Calculated properties

Calculations on the (100) Mg3Ru surface (#139) (film 8.2 angstroms in thickness) with HISS yield a DOS within ~0.2 eV of EF of 0.318 states/eV per atom.
Calculations on LaZn2GaGe (Imm2) with GGA-PBEsol yield a DOS within ~0.2 eV of EF of 0.283 states/eV per atom, a Voigt–Reuss–Hill shear modulus of 41.13 GPa, a VRH-averaged elastic modulus E of 105.5 GPa, a ν_VRH of 0.283, a polycrystalline longitudinal sound velocity of 4.348 km/s and a polycrystalline transverse sound velocity of 2.393 km/s.
With r²SCAN, we obtain for the (100) GdCu2Ge2 surface (#139) (film 4.0 angstroms in thickness) (remark: doubtful) a DOS within ~0.2 eV of EF of 0.309 states/eV per atom.
With GGA-PBEsol, we obtain for Mg2TiAu3 (#123) a DOS within ~0.2 eV of EF of 0.527 states/eV per atom, a spin polarization near EF of 16.17 % and a maximum site-projected spin moment of 0.632 μB.
Calculations on Ca2PdIn (#123) with r²SCAN yield a DOS within ~0.2 eV of EF of 0.447 states/eV per atom and an average band velocity magnitude at EF of 7.097 10⁵ m/s.
Calculations on a (10-10) thin film of Mg3Ir2PdIn3 (slab thickness of about 13 Å, surface indexed in the ordered cell) with LDA yield a DOS within ~0.2 eV of EF of 0.413 states/eV per atom.
Calculations on a (10-11) film of AgCu2Sn4 (about 7 Å thick (on the ordered crystal's own axes), with Al for the outermost Sn) with LDA yield a DOS within ~0.2 eV of EF of 0.334 states/eV per atom.
With HSEsol+SOC, we obtain for the (11-20) La2RhSe surface (#166) (film 6.2 angstroms in thickness) a DOS within ~0.2 eV of EF of 0.453 states/eV per atom.
With r²SCAN, we obtain for a (11-20) thin film of TaNi2P2 (≈15-Å-thick layer with the outermost Ni substituted by Co, indices in the ordered crystal's lattice basis) a DOS within ~0.2 eV of EF of 0.457 states/eV per atom, a spin polarization near EF of -7.48 % and a maximum site-projected spin moment of 1.421 μB.
With WC, we obtain for the (001) SbVO4 surface (#14) (film 10.3 angstroms in thickness) (remark: not the ground state) a DOS within ~0.2 eV of EF of 0.311 states/eV per atom, a spin polarization near EF of 93.44 % and a maximum site-projected spin moment of 1.362 μB.
With HSE, we obtain for the (100) surface of Rh2Ge (Pnma) (5.4 Å film) a DOS within ~0.2 eV of EF of 0.457 states/eV per atom.
Calculations on Y3Pt2Ni (#123) with HISS yield a DOS within ~0.2 eV of EF of 0.447 states/eV per atom.
With r²SCAN, we obtain for Ta4Mo (#166) a DOS within ~0.2 eV of EF of 1.040 states/eV per atom.
With HSE, we obtain for the (110) AuAgIn surface (#107) (film 9.0 angstroms in thickness) (remark: doubtful) a DOS within ~0.2 eV of EF of 0.222 states/eV per atom.
Calculations on the (100) surface of Mg2Pd (I4/mcm) (9.5 Å film) with mBEEF yield a DOS within ~0.2 eV of EF of 0.394 states/eV per atom.
Calculations on the (010) La5CoAu2 surface (#55) (film 12.4 angstroms in thickness) with r²SCAN+rVV10 yield a DOS within ~0.2 eV of EF of 0.941 states/eV per atom.
Calculations on the (0001) Bi surface (#194) (film 10.4 angstroms in thickness) with GGA-PBEsol (remark: doubtful) yield a DOS within ~0.2 eV of EF of 0.405 states/eV per atom.
Calculations on Sc3AsS2 (P-3m1) with LDA yield a DOS within ~0.2 eV of EF of 0.459 states/eV per atom.
With OFR2, we obtain for the (100) Sr2InSn surface (#11) (film 18.7 angstroms in thickness) a DOS within ~0.2 eV of EF of 0.568 states/eV per atom.
With r²SCAN+SOC, we obtain for the (100) MgNb2Ir2 surface (#127) (film 15.3 angstroms in thickness) a DOS within ~0.2 eV of EF of 0.824 states/eV per atom.
With r²SCAN+SOC, we obtain for Ba2LaAg6 (#191) a DOS within ~0.2 eV of EF of 0.582 states/eV per atom.
Calculations on Sc3NiZn2 (#123) with GGA-PBEsol yield a DOS within ~0.2 eV of EF of 0.776 states/eV per atom, a Voigt–Reuss–Hill shear modulus of 43.09 GPa, a VRH-averaged elastic modulus E of 112.0 GPa, a C11 of 132.2 GPa, a C12 of 78.21 GPa and a C13 of 75.06 GPa.
Calculations on BaAg3In (#107) with GGA-PBEsol yield a DOS within ~0.2 eV of EF of 0.459 states/eV per atom.
With r²SCAN+SOC, we obtain for the (11-20) Mg3Hf2 surface (#166) (film 11.1 angstroms in thickness) a DOS within ~0.2 eV of EF of 0.644 states/eV per atom.